DFT-LDA run on AP-stacked bilayer SnSe2 along the sliding path from AbC AcB to AbC BaC, with -2% biaxial strain applied, stacking notation starts at the bottom, capitals mark anions (remark: the same calculation in r2SCAN+rVV10 missed its lab check) finished: width of a shear domain wall (Frenkel-Kontorova model) = 3.01 nm
r²SCAN+rVV10 run on bilayer α-In2Se3 (tetrahedral sides facing away from each other) sliding from AbBcA BaCcB to AbBcA CbAaC stacking, with -2% biaxial strain applied, stacking notation starts at the bottom, capitals mark anions (remark: this method missed its lab check; a layer's own planes slip at some shifts, so it may keep its form only by symmetry) finished: width of a shear domain wall (Frenkel-Kontorova model) = 3.74 nm
rev-vdW-DF2 run on parallel-aligned MoS2 bilayer undergoing in-plane interlayer translation from AbA BcB to AbA CaC registry, with -4% biaxial strain applied, stacking notation starts at the bottom, capitals mark anions (remark: the same calculation in r2SCAN+rVV10 missed its lab check; sensitive to the choice of valence shells) finished: width of a shear domain wall (Frenkel-Kontorova model) = 4.53 nm
optB86b-vdW run on parallel-aligned WSe2 bilayer undergoing in-plane interlayer translation from AbA BcB to AbA CaC registry, with +1% biaxial strain applied, stacking notation starts at the bottom, capitals mark anions (remark: the same calculation in r2SCAN+rVV10 missed its lab check; sensitive to the choice of valence shells) finished: width of a shear domain wall (Frenkel-Kontorova model) = 3.99 nm
r²SCAN+rVV10 run on parallel-aligned MoSe2 bilayer undergoing in-plane interlayer translation from AbA BcB to AbA CaC registry, with +2% biaxial strain applied, stacking notation starts at the bottom, capitals mark anions (remark: this method missed its lab check) finished: width of a shear domain wall (Frenkel-Kontorova model) = 3.73 nm